Q: What does HSE06-D3(BJ)//r2SCAN+rVV10 give for the reaction N-H* + InMe3 → N-InMe2* + CH4 (first ligand exchange) on amorphous Si3N4 with 4.3 NH2 and 4.3 NH per nm² (1.16 nm² cell) (remark: r2SCAN+rVV10 missed its lab check on barriers; its edge-sharing tetrahedra may be unusually reactive; one patch of a glass that a learned potential made)?
A: The forward barrier from the adsorbed state is 1.25 eV, the E(TS) − E(separated reactants) is -0.15 eV, the reverse barrier from the adsorbed products is 1.66 eV and the effective barrier with desorption included (largest climb from any state to a later one along the reaction path) is 1.25 eV.

Task: estimate the LAK with a full core hole on r2SCAN geometries result for an O atom (neighbours In at 2.03 Å (which has 5 O), In at 2.08 Å (3 O), In at 2.09 Å (5 O); 2.55 Å from the defect) at an O vacancy (charge 0; the missing O was bonded to 3 In; nearest metals In at 1.5 Å, In at 2.2 Å, In at 2.6 Å, In at 3.5 Å and Zn at 3.5 Å) in non-crystalline In–Ga–Zn oxide with [In]:[Ga]:[Zn] = 5:1:6 (1 eV broadening, energy scale calibrated to ZnO's measured peak) (remark: such values missed their lab check; a learned potential made the glass; includes a lasting rearrangement of the glass).
Answer: photon energy at which the O K-edge absorption cross section first reaches 0.25 Mb 530.88 eV, spectral centroid E_c of the oxygen K-edge absorption in the range 528 to 548 eV 538.65 eV, photon energy of the 1st of 4 absorption maxima at the oxygen K edge 532.3 eV, O K-edge NEXAFS peak energy (2nd peak out of 4) 538.4 eV, energy of the 3rd of 4 peaks in the O K-edge XAS spectrum 540.7 eV and O K-edge XANES peak energy (peak 4 of 4) 543.5 eV

Q: What does DFT-r2SCAN give for an O atom (bonded to 2 In and 2 Ga; 2.66 Å from the defect) at interstitial H (charge -1; as a hydroxyl; nearest metals Zn at 2.4 Å, In at 2.6 Å, In at 2.7 Å, In at 3.0 Å and In at 3.3 Å) in non-crystalline In–Ga–Zn oxide with [In]:[Ga]:[Zn] = 4:1:1 (remark: such values missed their lab check; a learned potential made the glass; metals trap two of the electrons, and in HSE06 such forms are almost never as stable as charge +1; includes a lasting rearrangement of the glass)?
A: The ¹⁷O quadrupolar coupling constant C_Q is 1.86 MHz and the EFG asymmetry parameter η is 0.53.

Q: What does DD-r2SCAN + one-dimensional multiphonon theory with HSE06 coupling give for an Al-for-Ga substitution next to F at an interstitial site in ZnGaInO4 (P2/m) (with its cations ordered, net spin 2 μB at charge +1 and 1 μB at charge 0) (remark: the same atoms are lower as another defect; from an extrapolated curve; such values missed their lab check badly, and real capture can be far faster)?
A: The hole capture cross-section σ_p at 300 K via direct multiphonon emission, defect charge q = 0 before capture is 1.2e-15 cm².